[rev-vdW-DF2//r²SCAN+rVV10] SiH4 adsorbed on dried amorphous SiO2, with strained, exposed Si and 1.4 free OH per nm², coverage 0.69 per nm², reacted: split into SiH3 (on O) and H (on Si), 1 Si-H bond opened (remark: the same calculation in r2SCAN+rVV10 missed its lab check; one small patch, and a learned potential made the glass; the surface is metastable, as it has a lower form; other products may be lower): reactive chemisorption energy, gas-phase reference (negative = exothermic) = -1.40 eV
[r²SCAN-D4//ωB97X-D3(BJ)] gas-phase dissociative electron attachment e⁻ + SiH3(iPr) → SiH3 + iPr⁻ (remark: not checked against measurements): 0 K thermochemical limit for the reaction = 3.47 eV